Crystal & Symmetry & Theory & Formation energy [eV per atom] \\
\hline
perovskite InLaO3 & - & r2SCAN+rVV10 & -2.77 \\
GaN3SrTaTh & Cmcm & r2SCAN & -1.41 \\
Pd2SbAs2P & P21 & r2SCAN & -0.30 \\
Ge3Te5 & P-3m1 & r2SCAN & 0.05 \\